DFT results

1. Ta2O5 in Cmmm, (010) surface, 19.7 Å film: DFT-PBE E_vac − E_CBM 4.6 eV; vs experiment: Ta2O5 (phase not stated): electron affinity 3.3 eV
2. C, ultrathin sheet: PBE0 computed ε(lowest unoccupied) − ε(highest occupied) 0.000 eV
3. TiNb2TaC4 in P2/m, neutral Nb vacancy defect (Vac_Nb) (site 1 of 2), 32 atoms per supercell: DFT-PBE mean radial displacement of the defect's first coordination shell (positive outward) 0.042 Å, maximum atomic displacement in the host lattice 0.093 Å
4. Cd6ZnHgSe8 in P1: PBE+D3(BJ) me* 0.05 m0
5. TiSiO4(100) surface in Cmmm, 6.2 Å thick: DFT (LDA) ionisation energy 8.1 eV
6. YPtBi in F-43m, neutral Bi interstitial (Bi_i), pure-element reservoirs, 24-atom supercell: PET-OMat-S (machine-learned potential) formation energy 3.6 eV
7. ScSn3 in P63/mmc, (0001) surface, 11.3 Å film: DFT (LDA) computed E_gap 0.0 eV
8. PtSeTe in P3m1, neutral Se vacancy defect (Vac_Se), 27 atoms per supercell: rev-vdW-DF2 density of states within about 0.4 eV of the Fermi energy 0.375 states/eV per atom
9. anhydrite (CaSO4), (001)-oriented surface, 14.0 Å thick: DFT-r2SCAN average nearest-neighbor distance 1.617 Å, slab thickness between the outermost nuclei 12.89 Å, shortest nearest-neighbor distance 1.457 Å
10. LaNiZn(10-10) surface in P-62m, 18.5 Å thick: DFT-PBE density of states within about 0.2 eV of the Fermi energy 0.747 states/eV per atom
11. Ge2MoCrTe6 in R3, ultrathin sheet, 1-layer: PBE+D3(BJ) ΔEf 0.0 eV/atom
12. VPt3 in Pm-3m, (111) surface, 6.7 Å film: DFT-PBEsol E_vac − EF 5.4 eV
13. ordered GaSb0.5As0.5 in P4mm: PET-OMAD-S (machine-learned potential) (remark: doubtful: it includes the strain energy of another functional's geometry) ΔEf 0.0 eV/atom
14. AgCo3 in Pm-3m: PET-OMat-S (machine-learned potential) ΔEf 0.3 eV/atom
15. ordered MoSe1.25Te0.75 in P3m1, Bi substitutional on Te (Bi_Te) (site 2 of 3), 1/9 substitution: PBE+D3(BJ) a 3.346 Å, unit-cell edge length c 26.36 Å, average distance from the dopant site to its 3 nearest neighbors 2.888 Å, ΔV/V (per-atom volumes) -0.006 %
16. B1 AgCl, Au substitutional on Ag (Au_Ag), 1/16 substitution: HSE06@PBE computed maximum gap around the Fermi energy 1.638 eV, computed ε(lowest unoccupied) − ε(highest occupied) 1.638 eV; vs experiment: undoped AgCl (Fm-3m): band gap 3.2 eV (298 K)
17. ordered InP0.8As0.2(100) surface in I-4m2, 8.5 Å thick: revPBE+D3(BJ) computed direct gap Eg,dir 1.131 eV
18. CsRbClI in R3m, (11-20) surface, 5.1 Å film: vdW-DF-cx computed direct gap Eg,dir 4.260 eV
19. ordered Mg0.5Zn0.5Al2O4 in F-43m: DFT-PBEsol a 8.101 Å
20. ordered Sn0.5Ge2Si0.5N4 in C2/m: AM05 computed maximum gap around the Fermi energy 1.253 eV, computed ε(lowest unoccupied) − ε(highest occupied) 1.253 eV
21. AgAl(11-20) surface in R-3m, 10.2 Å thick: optB88-vdW density of states within about 0.2 eV of the Fermi energy 0.406 states/eV per atom
22. ordered Sc0.5In0.5N(010) surface in Pmmn, 6.9 Å thick: rev-vdW-DF2 ionisation energy 4.4 eV
23. ordered Ge0.5Si2.5N4 in Pm: B3LYP computed maximum gap around the Fermi energy 5.889 eV, computed ε(lowest unoccupied) − ε(highest occupied) 5.889 eV
24. AlInGa4As6 in C222: DFT-PBE theoretical density 4.902 g cm⁻³, average nearest-neighbor distance 2.501 Å, a 5.814 Å, unit-cell parameter b 17.45 Å, unit-cell edge length c 5.813 Å, mean bond length at the In site for 4-fold coordination 2.636 Å
25. NaInSe2(11-20) surface in R-3m, 5.9 Å thick: DFT-PBEsol E_vac − E_CBM 3.7 eV
26. KEuAu2Al2 in Cm: MACE-MPA-0 (machine-learned potential) ΔEf -0.3 eV/atom
27. Ta5NbN3 in Cm, O substitutional on N (O_N) (site 2 of 2), 1/9 substitution: vdW-DF-cx (remark: doubtful: it includes the strain energy of another functional's geometry) ΔE_sub 0.0 eV
28. Ta2NbAl9 in Fmmm, W substituting for Ta, 1 in 6: DFT-PBE a 5.445 Å, unit-cell parameter b 8.557 Å, unit-cell edge length c 16.34 Å, average distance from the dopant site to its 12 nearest neighbors 2.820 Å, ΔV/V (per-atom volumes) -0.655 %
29. Ta3W3C5 in Cm: PET-MAD-S 1.6 (machine-learned potential) incompressibility 313 GPa
30. GeSi3C3Sn in P3m1, B substitutional on C (B_C) (next to 3 Si and 1 Sn), 1/12 substitution: PET-OMat-S (machine-learned potential) ΔE_sub -0.9 eV
31. Li3In in Fm-3m: RPBE density of states within about 0.2 eV of the Fermi energy 0.399 states/eV per atom, ⟨vF⟩ 8.508 10⁵ m/s
32. 2H-SiC in P6_3mc: DFT-PBE a 3.092 Å, unit-cell edge length c 5.074 Å, theoretical density 3.170 g cm⁻³, average nearest-neighbor distance 1.893 Å, smallest separation between two non-hydrogen atoms 1.893 Å; vs experiment: a = 3.08 Å (2H, approximate value), density 3.2 g/cm³ (2H wurtzite, single crystal, X-ray density, X-ray diffraction)